{"formula": "wurtzite-type AlN with beryllium substituted on 16.7% and hafnium on 16.7% of the cation sites", "case": "cell and ions relaxed to zero stress, single Al32Be8Hf8N48 SQS cell", "xc": "DFT (PBEsol)", "longitudinal bulk acoustic wave velocity along the c axis, open circuit [km/s]": 7.72}
{"formula": "wurtzite ZnO alloyed with Ca at 8.33% of the cation sites", "case": "(0001) growth plane, -3% biaxial strain, disorder represented by a single quasi-random Zn44Ca4O48 supercell", "xc": "DFT-LDA", "remark": "not checked against measurements", "longitudinal bulk acoustic wave velocity along the c axis, open circuit [km/s]": 7.00}
{"formula": "wurtzite-structure Al0.67Sc0.33N with 18.8% cation-site occupancy by hafnium and 6.25% charge-compensating metal-site vacancies", "case": "cell and ions relaxed to zero stress, single Al20Sc16Hf9N48 SQS cell", "xc": "r2SCAN+rVV10", "longitudinal bulk acoustic wave velocity along the c axis, open circuit [km/s]": 6.65}
{"formula": "wurtzite Al0.75Sc0.25N alloyed with Y at 4.17% of the cation sites", "case": "cell and ions relaxed to zero stress, single Al34Sc12Y2N48 SQS cell", "xc": "DFT (PBEsol)", "longitudinal bulk acoustic wave velocity along the c axis, open circuit [km/s]": 8.71}
{"formula": "wurtzite-type Al0.75Sc0.25N with calcium substituted on 2.08% and zirconium on 2.08% of the cation sites", "case": "cell and ions relaxed to zero stress, single Al34Sc12ZrCaN48 SQS cell", "xc": "DFT (PBEsol)", "longitudinal bulk acoustic wave velocity along the c axis, open circuit [km/s]": 8.80}
{"formula": "wurtzite AlN with 50% Sc on the cation sublattice, the Sc atoms filling neighboring basal planes in turn", "case": "relaxed lattice, Al24Sc24N48 simulation cell", "xc": "r2SCAN meta-GGA", "longitudinal bulk acoustic wave velocity along the c axis, open circuit [km/s]": 8.70}
{"formula": "wurtzite AlN with Ca on 12.5% of the cation sites and Si on 12.5% of the cation sites", "case": "stress-free, one quasi-random Al36Ca6Si6N48 cell", "xc": "r2SCAN meta-GGA", "longitudinal bulk acoustic wave velocity along the c axis, open circuit [km/s]": 10.23}
{"formula": "wurtzite Al0.67Sc0.33N alloyed with Ga at 50% of the cation sites", "case": "cell and ions relaxed to zero stress, single Ga24Sc16Al8N48 SQS cell", "xc": "DFT (PBEsol)", "longitudinal bulk acoustic wave velocity along the c axis, open circuit [km/s]": 7.25}
{"formula": "wurtzite AlN with B on 4.17% of the cation sites", "case": "(0001) film at +2% biaxial strain, one quasi-random Al46B2N48 cell", "xc": "DFT-LDA", "remark": "not checked against measurements", "longitudinal bulk acoustic wave velocity along the c axis, open circuit [km/s]": 10.58}
{"formula": "wurtzite-structure ZnO with 4.17% cation-site occupancy by titanium and 4.17% charge-compensating metal-site vacancies", "case": "cell and ions relaxed to zero stress, single Zn44Ti2O48 SQS cell", "xc": "DFT-LDA", "remark": "not checked against measurements", "longitudinal bulk acoustic wave velocity along the c axis, open circuit [km/s]": 6.14}
{"formula": "wurtzite-type AlN with magnesium substituted on 8.33% and germanium on 8.33% of the cation sites", "case": "cell and ions relaxed to zero stress, single Al40Mg4Ge4N48 SQS cell", "xc": "r2SCAN+rVV10", "longitudinal bulk acoustic wave velocity along the c axis, open circuit [km/s]": 10.51}
{"formula": "wurtzite-type AlN with magnesium substituted on 16.7% and hafnium on 16.7% of the cation sites", "case": "(0001) growth plane, +2% biaxial strain, disorder represented by a single quasi-random Al32Mg8Hf8N48 supercell", "xc": "DFT-LDA", "remark": "not checked against measurements", "longitudinal bulk acoustic wave velocity along the c axis, open circuit [km/s]": 7.23}
{"formula": "wurtzite AlN with In on 16.7% of the cation sites, with the dopants confined to every second basal plane", "case": "stress-free, Al40In8N48 cell", "xc": "HSE06 hybrid DFT", "longitudinal bulk acoustic wave velocity along the c axis, open circuit [km/s]": 9.65}
{"formula": "wurtzite-type AlN with gallium substituted on 4.17% and lutetium on 4.17% of the cation sites", "case": "cell and ions relaxed to zero stress, single Al44Ga2Lu2N48 SQS cell", "xc": "r2SCAN+rVV10", "longitudinal bulk acoustic wave velocity along the c axis, open circuit [km/s]": 10.08}
{"formula": "wurtzite GaN alloyed with Sc at 33.3% of the cation sites", "case": "(0001) growth plane, 0% biaxial strain, disorder represented by a single quasi-random Ga32Sc16N48 supercell", "xc": "r2SCAN meta-GGA", "remark": "not checked against measurements", "longitudinal bulk acoustic wave velocity along the c axis, open circuit [km/s]": 7.13}
{"formula": "hexagonal wurtzite Al0.75Sc0.25N having Be on 18.8% of its cation sites and compensating vacancies on 6.25% of its N sites", "case": "cell and ions relaxed to zero stress, single Al27Sc12Be9N45 SQS cell", "xc": "DFT-LDA", "longitudinal bulk acoustic wave velocity along the c axis, open circuit [km/s]": 8.28}
{"formula": "wurtzite AlN with B on 20.8% of the cation sites", "case": "stress-free, one quasi-random Al38B10N48 cell", "xc": "HSE06 hybrid DFT", "longitudinal bulk acoustic wave velocity along the c axis, open circuit [km/s]": 11.34}
{"formula": "wurtzite GaN doped with O (12.5% of anion sites), charge-compensated by cation vacancies (4.17% of cation sites)", "case": "relaxed lattice, Ga46N42O6 simulation cell", "xc": "r2SCAN+rVV10", "remark": "not checked against measurements", "longitudinal bulk acoustic wave velocity along the c axis, open circuit [km/s]": 7.89}
{"formula": "wurtzite-structure Al0.75Sc0.25N with 12.5% cation-site occupancy by titanium and 4.17% charge-compensating metal-site vacancies", "case": "cell and ions relaxed to zero stress, single Al28Sc12Ti6N48 SQS cell", "xc": "HSE06 hybrid DFT", "longitudinal bulk acoustic wave velocity along the c axis, open circuit [km/s]": 8.24}
{"formula": "wurtzite AlN alloyed with La at 33.3% of the cation sites", "case": "(0001) growth plane, +1% biaxial strain, disorder represented by a single quasi-random Al32La16N48 supercell", "xc": "DFT-LDA", "remark": "not checked against measurements", "longitudinal bulk acoustic wave velocity along the c axis, open circuit [km/s]": 7.00}
{"formula": "wurtzite-type Al0.75Sc0.25N with calcium substituted on 8.33% and hafnium on 8.33% of the cation sites", "case": "cell and ions relaxed to zero stress, single Al28Sc12Hf4Ca4N48 SQS cell", "xc": "r2SCAN meta-GGA", "longitudinal bulk acoustic wave velocity along the c axis, open circuit [km/s]": 7.75}
{"formula": "wurtzite-type AlN with zinc substituted on 16.7% and zirconium on 16.7% of the cation sites", "case": "(0001) growth plane, +2% biaxial strain, disorder represented by a single quasi-random Al32Zn8Zr8N48 supercell", "xc": "DFT (PBEsol)", "remark": "not checked against measurements", "longitudinal bulk acoustic wave velocity along the c axis, open circuit [km/s]": 7.86}
{"formula": "wurtzite-type AlN with zinc substituted on 8.33% and tin on 8.33% of the cation sites", "case": "cell and ions relaxed to zero stress, single Al40Zn4Sn4N48 SQS cell", "xc": "r2SCAN+rVV10", "longitudinal bulk acoustic wave velocity along the c axis, open circuit [km/s]": 9.80}
{"formula": "wurtzite-type AlN with magnesium substituted on 25% and tantalum on 12.5% of the cation sites", "case": "(0001) growth plane, +3% biaxial strain, disorder represented by a single quasi-random Al30Mg12Ta6N48 supercell", "xc": "r2SCAN+rVV10", "remark": "not checked against measurements", "longitudinal bulk acoustic wave velocity along the c axis, open circuit [km/s]": 7.29}
{"formula": "wurtzite GaN alloyed with Er at 25% of the cation sites", "case": "cell and ions relaxed to zero stress, single Ga36Er12N48 SQS cell", "xc": "HSE06 hybrid DFT", "remark": "not checked against measurements", "longitudinal bulk acoustic wave velocity along the c axis, open circuit [km/s]": 6.24}
{"formula": "wurtzite Al0.75Sc0.25N with Y on 16.7% of the cation sites", "case": "(0001) film at -3% biaxial strain, one quasi-random Al28Sc12Y8N48 cell", "xc": "r2SCAN meta-GGA", "remark": "not checked against measurements", "longitudinal bulk acoustic wave velocity along the c axis, open circuit [km/s]": 8.41}
{"formula": "wurtzite GaN with Mg on 8.33% of the cation sites and Sn on 8.33% of the cation sites", "case": "stress-free, one quasi-random Ga40Mg4Sn4N48 cell", "xc": "r2SCAN+rVV10", "remark": "not checked against measurements", "longitudinal bulk acoustic wave velocity along the c axis, open circuit [km/s]": 7.80}
{"formula": "wurtzite Al0.75Sc0.25N alloyed with B at 8.33% of the cation sites", "case": "(0001) growth plane, -2% biaxial strain, disorder represented by a single quasi-random Al32Sc12B4N48 supercell", "xc": "r2SCAN+rVV10", "remark": "not checked against measurements", "longitudinal bulk acoustic wave velocity along the c axis, open circuit [km/s]": 9.75}
{"formula": "wurtzite-type GaN with lithium substituted on 8.33% and hafnium on 16.7% of the cation sites", "case": "cell and ions relaxed to zero stress, single Ga36Hf8Li4N48 SQS cell", "xc": "r2SCAN meta-GGA", "remark": "not checked against measurements", "longitudinal bulk acoustic wave velocity along the c axis, open circuit [km/s]": 6.44}
{"formula": "wurtzite-structure GaN with 18.8% cation-site occupancy by silicon and 6.25% charge-compensating metal-site vacancies", "case": "cell and ions relaxed to zero stress, single Ga36Si9N48 SQS cell", "xc": "r2SCAN+rVV10", "remark": "not checked against measurements", "longitudinal bulk acoustic wave velocity along the c axis, open circuit [km/s]": 8.34}
{"formula": "wurtzite-type AlN with calcium substituted on 8.33% and silicon on 8.33% of the cation sites", "case": "(0001) growth plane, +2% biaxial strain, disorder represented by a single quasi-random Al40Ca4Si4N48 supercell", "xc": "DFT (PBEsol)", "remark": "not checked against measurements", "longitudinal bulk acoustic wave velocity along the c axis, open circuit [km/s]": 9.76}
{"formula": "wurtzite-type AlN with indium substituted on 4.17% and yttrium on 4.17% of the cation sites", "case": "cell and ions relaxed to zero stress, single Al44In2Y2N48 SQS cell", "xc": "HSE06 hybrid DFT", "longitudinal bulk acoustic wave velocity along the c axis, open circuit [km/s]": 10.19}